Simulation summary

compound  symmetry  system  method  DOS within ~0.2 eV of E_F [states/eV per atom]
ZrAu2Al2 intermetallic  P4/nmm, #129  (100)-oriented surface, 4.1 Å thin film  HISS  0.547
tin germanide SnGe2  I4_1/amd, #141  -  LDA  0.092